First-principles data

Compound & Symmetry & Case & Functional & Work function φ [eV] \\
\hline
Li2PtSb & F-43m & (110) surface, 18.0 Å film & DFT-PBEsol & 4.06 \\
monoclinic TiW & P2$_1$/m, monoclinic & (100) slab, 10.9 Å thick & DFT-PBE & 3.57 \\
tetragonal AgCoAl & I4mm, tetragonal & (100) slab, 7.2 Å thick & DFT-PBE & 3.96 \\
TaWGe$_2$Si$_2$ & - & (100) film, around 8 Å in thickness, indices relative to the ordered structure's axes, outermost Ge exchanged for Pt & DFT-r2SCAN & 4.80 \\
tetragonal TaSTe & I$\bar{4}$m2, tetragonal & (001) slab, 10.4 Å thick & vdW-DF2 & 4.95 \\
rhombohedral TiCrC$_2$ & R$\bar{3}$m, rhombohedral & (11$\bar{2}$0) slab, 8.8 Å thick & DFT-r2SCAN & 4.42 \\
C14 Be$_2$V & P6$_3$/mmc, hexagonal & (10$\bar{1}$0) slab, 3.8 Å thick & DFT-PBE & 4.27 \\
BiSbTe$_3$ & - & Sn$_\text{Bi}$ center in a sheet, sublattice concentration 1/4 & DFT-PBE & 5.00 \\
CoNi2Si6 & P-3m1 & (11-20) surface, 3.8 Å film & DFT-PBE & 4.60 \\
monoclinic NiCu & C2/m, monoclinic & (100) slab, 4.0 Å thick & DFT-PBEsol & 5.13 \\
hexagonal ordered Hf$_{0.5}$Zr$_{0.5}$N & P$\bar{6}$m2, hexagonal & (11$\bar{2}$0) slab, 7.9 Å thick & DFT-PBE & 3.83 \\
MnP-type PdGe & Pnma, orthorhombic & (010) slab, 3.5 Å thick & DFT-r2SCAN & 4.93 \\
orthorhombic MnP & Pnma & (001) surface, 5.9 Å film & DFT (LDA) & 5.16 \\
L12 TiNi$_3$ & - & (111) slab, 8.2 Å thick & DFT-PBEsol & 5.01 \\
B2 MgAu & Pm-3m & (110) surface, 14.0 Å film & DFT-PBE & 4.15 \\
tetragonal TiRu$_2$Cu & P4/mmm, tetragonal & (110) slab, 8.7 Å thick & PW91 & 4.51 \\